1. monoclinic scandium aluminum nitride (Sc<sub>3</sub>AlN<sub>4</sub>) [Cm]: DFT (r2SCAN) average nearest-neighbor distance at the 4-coordinate Sc site 2.135 angstrom
2. monoclinic indium scandium nitride (In<sub>3</sub>ScN<sub>4</sub>) [Pc]: DFT (r2SCAN) average nearest-neighbor distance at the 4-coordinate Sc site 2.111 angstrom